Simulation summary

crystal; space group; case; functional; result
ScHf2Ir9; P4/mmm; neutral Ir vacancy (V_{Ir}) (site 1 of 4), 24-site supercell; LDA; density of states N(E) averaged over approximately EF ± 0.4 eV 0.863 states/eV per atom
Zr2VS4Te2; Cm; neutral V-on-Zr antisite (4-fold site), 27-atom cell; rVV10; "density of states N(E) averaged over approximately EF ± 0.4 eV 0.486 states/eV per atom; spin polarization near EF 54.29 %; M_tot per cell 4.874 μ_B; largest local magnetic moment (spin contribution) 1.261 μ_B"
Ru2CoPtAl4; Cmmm; neutral Al on the Ru site (Al_{Ru}), 32-site supercell; HSE06; "density of states N(E) averaged over approximately EF ± 0.4 eV 0.218 states/eV per atom; spin polarization near EF 6.48 %; M_tot per cell 4.181 μ_B; largest local magnetic moment (spin contribution) 1.530 μ_B"
UOTe; P4/nmm; S-for-O substitution (S_{O}), substituted fraction x = 1/8; rVV10+U; "density of states N(E) averaged over approximately EF ± 0.4 eV 0.152 states/eV per atom; spin polarization near EF 32.64 %; M_tot per cell 16.18 μ_B; largest local magnetic moment (spin contribution) 1.698 μ_B"
Nb4IrPd3Si4; Pm; Ge-for-Si substitution (Ge_{Si}) (site 4 of 4), substituted fraction x = 1/8; HSE06; density of states N(E) averaged over approximately EF ± 0.4 eV 0.380 states/eV per atom
Ta3ReSe8; Imm2; neutral Se vacancy (site 1 of 4), 24-atom cell; rVV10; density of states N(E) averaged over approximately EF ± 0.4 eV 0.498 states/eV per atom
Zn2AlIn2MnS8; C2/m; -; OFR2; "density of states N(E) averaged over approximately EF ± 0.4 eV 0.136 states/eV per atom; spin polarization near EF 98.88 %; largest local magnetic moment (spin contribution) 3.786 μ_B"
Sc2AlSi2; C2/m; Sb-for-Si substitution (Sb_{Si}), substituted fraction x = 1/12; PBEsol; density of states N(E) averaged over approximately EF ± 0.4 eV 0.452 states/eV per atom